Simulation summary

RPBE//r2SCAN+rVV10 run on amorphous SiO2 with 4.1 OH per nm², reaction O-H* + SiMe2(NMe2)2 → O-SiMe2(NMe2)* + HNMe2 (first ligand exchange), 1.45 nm² cell (remark: r2SCAN+rVV10 missed its lab check on barriers; a higher saddle may lie on the way; one patch of a glass that a learned potential made; the saddle covers only a later part of the step) finished: Ea,fwd, largest local-minimum-to-saddle rise = 1.31 eV